| compound | space group | system | theory | remark | result |
|---|---|---|---|---|---|
| interstitial hydrogen in amorphous indium gallium zinc oxide (In:Ga:Zn = 5:1:6) | - | q = -1, O–H group with O–In = 2.24, 2.25, 2.43 Å and H···O = 2.51 Å to the next O | r2SCAN meta-GGA | a learned potential made the glass; this method's wavenumbers just missed their lab check | O-H stretching mode frequency (harmonic) 3641 1/cm; O–H bond distance 0.969 Å; Bader charge of the hydrogen atom 0.55 e |
| RuAl (CsCl prototype), Σ5 (310)[001] symmetric tilt GB, Cl on Al site | - | solute swapped for an Al atom 2.0 Å from the plane of the boundary, one per 0.84 nm² of boundary area | r2SCAN meta-GGA | not checked against measurements | ΔE_seg from a substitutional site in bulk RuAl (negative = attractive) -1.12 eV |
| BN(CH₃)₂_ads on molybdenum (111) | - | - | optB88-vdW//rev-vdW-DF2 | the same calculation in rev-vdW-DF2 missed its lab check | ΔE_form (ref. BH₃(g), NH₃(g), CH₄(g), H₂(g)) -0.83 eV |
| scission of surface-bound SiCl(CH3)2 into surface-bound SiClCH3 and CH3 on Ni(111) | - | - | harmonic transition-state theory on RPBE//rev-vdW-DF2 | - | lg(k_fwd/s⁻¹) at 200 °C 5.0; lg(k_fwd/s⁻¹) at 300 °C 6.3; lg(k_fwd/s⁻¹) at 400 °C 7.2; log₁₀(k_−1/s⁻¹), reverse step, per site with θ = 1 for each reacting adsorbate, T = 300 °C 7.2 |
| low-density amorphous structure of InGaZnO₄ at 4.75 grams per cubic centimetre | - | H atom (neighbours Zn at 1.63 Å (which has 2 O), In at 1.97 Å (5 O); nearest O at 2.86 and 2.88 Å) at an O vacancy holding one H (charge 0; as H on metal; the missing O was bonded to 2 In and 1 Zn; nearest metals Zn at 1.7 Å, In at 2.3 Å, In at 2.4 Å, Ga at 3.2 Å and Ga at 3.7 Å) | HSE06 on r2SCAN geometries | a learned potential made the glass; this form is never the stable one in HSE06 | s-orbital spin population in the atom's PAW sphere 0.021 electrons |
| the reaction SiH3N(CH3)2* → N(CH3)2* + SiH3* on Si-terminated hexagonal MoSi2(10-11) | - | - | r2SCAN+rVV10//rev-vdW-DF2 | not checked against measurements | ΔE of reaction with adsorbates at infinite separation -1.11 eV |
| first transition state in the aqueous oxidation of the Si-H bond of Si(SiH3)2F-H (a cluster model of silicon) by H2O2 | - | 3 further explicit waters, etchant at 1 mol/L, multistep oxidation; at this point: Si-O forms and H transfer | ωB97M-V/SMD//B3LYP-D4 | - | Wiberg bond index of the Si–H bond to the leaving group 0.91; q_IAO(central Si) 0.75 e; IAO charge q(H) of the leaving atom -0.17 e; Wiberg bond order of the Si–O bond being formed 0.36 |
| gas-phase dissociative ionization e⁻ + NbMe3 → NbMe2⁺ + CH3 + 2 e⁻ | - | - | CCSD(T)//ωB97X-D3(BJ) | not checked against measurements | thermochemical threshold E_th(0 K) 9.50 eV |
| CHCHCHC* → CHCHCC* + H* on Al/Ir-terminated IrAl(110) | - | - | RPBE//rev-vdW-DF2 | not checked against measurements | ΔE of reaction with adsorbates at infinite separation 0.12 eV |
| alpha-Al₂O₃ | R-3c | Coᵢ center, charge +3, atom: O with 1 Co at 1.88 Å and 4 Al at 1.90 to 2.15 Å, 1.9 Å from the defect | r2SCAN ΔSCF | such values missed their lab check | O 1s BE shift vs. pristine crystal 1.90 eV; initial-state term of ΔE_B(O 1s) (defective minus perfect crystal) 2.49 eV; ΔE_B(O 1s) due to final-state effects (vs. the pristine host) -0.59 eV |
| bare Cu(111) slab | - | reaction Hf(NMe2)4 → C8H23HfN4* + H* (by C-H scission; Hf(NMe2)4 = tetrakis(dimethylamido)hafnium) at a full inhibitor layer of acetic acid (bound by AcOH → C2H3O2* + ½ H2; 6.7 per nm²), 1.48 nm² of surface per supercell | r2SCAN+rVV10 | the inhibitors move aside, over an unknown barrier | partial charge of the reacting C atom at the transition state from Bader analysis 0.52 e; partial charge of the reacting H atom at the transition state from Bader analysis -0.15 e |
| reaction Ti(N(CH3)2)2(C2H4)Cl* → Ti(N(CH3)2)2Cl* + C2H4* on Al-terminated γ-TiAl(110) | - | - | harmonic transition-state theory on r2SCAN+rVV10//rev-vdW-DF2 | the same calculation in rev-vdW-DF2 missed its lab check on barriers; the energy of spin polarization is rev-vdW-DF2's; the program warned about an electronic state; the slab's lower magnetic state isn't used | lg(k_fwd/s⁻¹) at 200 °C 6.3; lg(k_fwd/s⁻¹) at 300 °C 7.6; lg(k_fwd/s⁻¹) at 400 °C 8.6; log₁₀(k_−1/s⁻¹), reverse step, per site with θ = 1 for each reacting adsorbate, T = 300 °C 6.3 |